DFT results

1. beta-trisilicon tetranitride [P6_3/m], (P_Si–Ti_Si) defect complex, charge 0, spin 1/2, about C1 symmetry: DD-PBE0 on HSE06 geometries sum of N atomic spin populations 0.10 electrons, sum of P atomic spin populations 0.01 electrons, sum of Si atomic spin populations 0.06 electrons, sum of Ti atomic spin populations 0.83 electrons
2. monoclinic zirconium oxide [P2_1/c], (N_O–Si_Zr) defect complex, charge +2, spin 1/2, on the O site with 3 Zr at a mean 2.09 Å, about C1 symmetry: DD-PBE0 on HSE06 geometries sum of N atomic spin populations 0.73 electrons, sum of O atomic spin populations 0.27 electrons, sum of Si atomic spin populations 0.00 electrons, sum of Zr atomic spin populations 0.00 electrons
3. cubic yttrium(III) oxide, (N_O–Si_Y) defect complex, charge -1, spin 1/2, on the Y site with 6 O at a mean 2.28 Å, about C1 symmetry: PBEsol on HSE06 geometries (remark: this charge is never the stable one) sum of N atomic spin populations 0.00 electrons, sum of O atomic spin populations 0.39 electrons, sum of Si atomic spin populations 0.01 electrons, sum of Y atomic spin populations 0.60 electrons